Sr₃GeSe (P3m1, #156)
functional: MACE-MPA-0 (machine-learned potential)
lowest optical phonon frequency at Γ (imaginary shown as negative): 34.52 cm^-1

sulfur (S) (P3₂21, #154), +1.5% uniaxial strain along [1-100]
functional: PET-MAD-S 1.6+D3(BJ) (machine-learned potential)
lowest optical phonon frequency at Γ (imaginary shown as negative): 115.5 cm^-1

sodium lanthanum hafnium oxide (NaLaHf₂O₆) (I4̄2m, #121)
functional: SevenNet-l3i5 (machine-learned potential)
lowest optical phonon frequency at Γ (imaginary shown as negative): -117.3 cm^-1

CdZn3S3Se (Cm)
functional: PBE
lowest optical phonon frequency at Γ (imaginary shown as negative): 51.99 cm^-1
average electronic part of the relative permittivity: 6.254
zero-frequency electronic refractive index (directional average): 2.501